Simulation summary

Within r²SCAN, WPt5Cu2 [I4/mmm, No. 139] is found to have a CIELAB lightness L* of 83, an a* of 0.00, a yellowness (b*) of 0.00 and a C* of 0.00. TaAuAl2 [P4/mmm, No. 123] was studied in r²SCAN, where its CIELAB lightness L* equals 72, its a* equals 1, its yellowness (b*) equals -3 and its C* equals 3. Within r2SCAN+rVV10, BaPt2BiSb [P21/m, No. 11] is found to have a CIELAB lightness L* of 72, an a* of 1, a yellowness (b*) of 6 and a C* of 6. CaYGa2 [Amm2, No. 38] was studied in r²SCAN, where its CIELAB lightness L* equals 75, its a* equals 0.00, its yellowness (b*) equals 2 and its C* equals 2. SrCa2YS4 [P2/m, No. 10] was studied in r²SCAN, where its CIELAB lightness L* equals 30, its a* equals -2, its yellowness (b*) equals -15 and its C* equals 15. Within r²SCAN, Sc2CuIn [P4/mmm, No. 123] is found to have a CIELAB lightness L* of 75, an a* of 1, a yellowness (b*) of 4 and a C* of 4. Pd4BiSe [Imma, No. 74] was studied in r²SCAN, where its CIELAB lightness L* equals 78, its a* equals 3, its yellowness (b*) equals 3 and its C* equals 4. Within r²SCAN, LaScCu2Ge2 [P-3m1, No. 164] is found to have a CIELAB lightness L* of 74, an a* of -5, a yellowness (b*) of 5 and a C* of 7. Li5Mg2Ag5 [C2/m, No. 12] was studied in r²SCAN, where its CIELAB lightness L* equals 93, its a* equals 0.00, its yellowness (b*) equals 9 and its C* equals 9. TaRu2Pt [P4/mmm, No. 123] was studied in r²SCAN, where its CIELAB lightness L* equals 82, its a* equals -2, its yellowness (b*) equals -3 and its C* equals 3. Within r²SCAN, ordered PtGa0.25Al0.75 [R3, No. 146] is found to have a CIELAB lightness L* of 75, an a* of 1, a yellowness (b*) of -1 and a C* of 2. ErRh3B2 [P6/mmm] was studied in r²SCAN, where its CIELAB lightness L* equals 79, its a* equals 0.00, its yellowness (b*) equals 7 and its C* equals 7.